Calculated properties

1. hcp Ag in P63/mmc, Nb substituting for Ag, 6.25% Nb: WC N(E) within ~0.4 eV of E_F 0.419 states/eV per atom
2. zirconium titanium nitride (Zr5TiN6) in P-3m1, Sn dopant on a Ti site, site fraction 1/4: HISS N(E) within ~0.4 eV of E_F 0.281 states/eV per atom
3. Hg2MgZn3SSe5 in Cm: r²SCAN harmonic mean of the directional hole effective masses 0.268 m_e, E_mix (ref. Hg2Zn4SSe5 and Hg2Mg4SSe5, both Cm) 1.514 meV/atom
4. Al6As5N in P31m: HSE harmonic mean of the directional hole effective masses 0.325 m_e, median energy of optical transitions 5.254 eV
5. Sc-Pt-Zn compound ScPt2Zn in I4/mmm, neutral Sc-on-Pt antisite defect, supercell size: 32 atoms: r2SCAN+SOC N(E) within ~0.4 eV of E_F 0.354 states/eV per atom
6. HfCo2Ga5 in I4/mmm: GGA-PBEsol magnetic moment 0.03 μB per atom
7. Co2Sn3 in P63/mmc, (0001) surface, 6.3 Å film: r2SCAN+rVV10 (remark: doubtful) N(E) within ~0.2 eV of E_F 0.573 states/eV per atom
8. Cu4CrFeSn2S8 in I-4m2: GGA-PBEsol average volume per atom 19.4 Å3/atom